Calculated properties

crystal & symmetry & case & theory & result \\
\hline
strontium nickelate & P6$_3$cm, No. 185 & - & r2SCAN+U & density 5.36 g/cm^3; ΔE vs. competing phases -48 meV/atom \\
Na$_3$LaAs$_2$ & P-3m1, No. 164 & - & DFT (r2SCAN) & heat of formation -0.92 eV/atom \\
Cs$_2$Cu$_3$O$_4$ & R-3m, No. 166 & - & r2SCAN+U+rVV10 & heat of formation -1.05 eV/atom \\
Mg$_2$Mn$_3$O$_8$ & R-3m, No. 166 & - & DFT (r2SCAN) & highest magnetic moment on any atom 2.56 Bohr magnetons; magnetization 0.00 T; energy of the lowest non-ferromagnetic order relative to the ferromagnetic state -1 meV per magnetic atom \\
CaTh2N3F & Cmcm & - & r2SCAN+rVV10 & heat of formation -2.14 eV/atom \\
Ag$_{16}$Hg$_7$PdGe$_8$S$_{32}$ & P1, No. 1 & - & r2SCANh & atomic volume 22.9 Å³ per atom \\
Li$_2$Ca$_6$Mg$_3$ZrS$_{12}$ & C2/m, No. 12 & (10-2) face & DFT (r2SCAN) & surface energy γ 0.47 J/m2 \\
Mn$_7$Si$_2$B$_6$ & Pmmn, No. 59 & element: Si & DFT (r2SCAN) & E$_{surf}$ for the lowest-energy termination of the most easily formed face 2.14 J/m2; Φ (lowest-energy face, lowest-energy termination) 4.72 eV; exposed Si fraction on the most stable surface (top view) 95 % \\